DFT results

When a Cu_{Ag} center in monoclinic AgAuLa₆ (space group C2/m) (1-in-4 replacement) is calculated with DFT (PBEsol), the lattice constant a is 7.467 angstrom, the b is 7.523 angstrom, the c-axis lattice parameter is 9.103 angstrom, the average nearest-neighbor distance at the 8-coordinate dopant site is 3.102 angstrom and the atomic volume change ΔΩ/Ω_0 is -0.951 %.
We ran PET-OMat-S (machine-learned potential) on orthorhombic AsLa₂Pd (space group Cmcm) and found that its V/N is 28.2 Å3/atom.
We ran r2SCAN meta-GGA on the (001) surface of Fe3N2 (space group Pnma) (22.0 Å film) and found that its workfunction is 4.54 eV.
When the (100) face of orthorhombic Al₅As₃Sb₂ (space group Imm2) (film 8.3 angstroms in thickness) is calculated with HISS, the computed E_g is 1.91 eV.
When monoclinic Cs₄PdPtTe₄ (space group C2/m) is calculated with BLYP, the V/N is 42.9 Å3/atom.
We ran PET-MAD-S 1.6 (machine-learned potential) on a neutral V_{Sb} center (next to 2 Al and 4 In) in triclinic AlIn₃Sb₄ (space group P1̄) (32-atom supercell, referenced to the pure elements) and found that its formation energy is 0.39 eV.
We ran DFT-LDA on monoclinic S₄Se₂Sn₃ (space group C2/m) (remark: without LO-TO splitting) and found that its maximum zone-center phonon frequency (no LO-TO splitting) is 319 1/cm.
We ran SevenNet-0 (machine-learned potential) on orthorhombic Hf₃NZr₆ (space group Cmc2₁) and found that its wavenumber of the lowest-lying optical phonon at the Brillouin zone centre (negative if imaginary) is 33.31 1/cm.
When the (010) face of orthorhombic BeCdSe₂ (space group Pmc2₁) (film 20.9 angstroms in thickness) is calculated with HSE06 hybrid DFT, the mean nearest-neighbor separation is 2.343 angstrom, the separation of the film's two opposite outermost atomic planes is 18.74 angstrom and the shortest interatomic distance d_min is 2.225 angstrom.
When a K_{Sr} center in orthorhombic CaIn₃Pd₄Sr₂ (space group C222) (1-in-6 replacement) is calculated with HISS, the density of electronic states g(E) within roughly 0.4 eV on either side of the Fermi level is 0.413 states/eV per atom.
When monoclinic Al₄As₃CdSbSe (space group Pm) is calculated with EV93, the direction-averaged hole mass m_h (harmonic mean) is 0.319 m0.
We ran BLYP on the (010) face of monoclinic S₄VZr (space group Pc) (film 12.0 angstroms in thickness) (remark: doubtful: it includes the strain energy of another functional's geometry) and found that its γ_surf is 0.38 J m⁻².